Simulation summary

Crystal	Space group	Functional	G-modulus [GPa]	Young modulus [GPa]
F₄K₄O₆Ti₃	Fmm2	r2SCAN+rVV10	38.3	98.8
La₂O₅Th	R3̄m	r²SCAN	60	156
BCoMo	Pnma	r²SCAN	195.4	489
B₈Co₂LiLu	Amm2	r²SCAN	175	411
AcAlO3	Pm-3m	r²SCAN	135	331
rocksalt STb	-	r²SCAN	48	125
LaTcSi3	I4mm	r²SCAN	46.6	122
InLuRu₂	Fm3̄m	r²SCAN	63	166